gaseous TiEt3, name: triethyltitanium | ωB97M-V//ωB97X-D3(BJ) (remark: not checked against measurements) | adiabatic ionization energy (the cation is rearranged) 5.50 eV
gaseous LaCpH, name: (cyclopentadienyl)hydridolanthanum | ωB97M-V//ωB97X-D3(BJ) (remark: not checked against measurements) | adiabatic ionization energy 4.88 eV
gaseous Si(allyl)(OMe)3, name: (allyl)trimethoxysilane | ωB97M-V//ωB97X-D3(BJ) (remark: not checked against measurements) | adiabatic ionization energy 8.26 eV
gaseous MoCl5(SH), name: pentachloro(sulfanyl)molybdenum | ωB97M-V//ωB97X-D3(BJ) (remark: not checked against measurements; unsure, as CCSD(T) disagrees) | adiabatic ionization energy (the cation is rearranged) 7.54 eV | vertical electron affinity 4.42 eV | anion vertical detachment energy 5.08 eV
gaseous Te(NH2)(NHtBu), name: amido(tert-butylamido)tellurium | r2SCAN-D4//ωB97X-D3(BJ) (remark: not checked against measurements; the ion is at best metastable) | adiabatic ionization energy 7.00 eV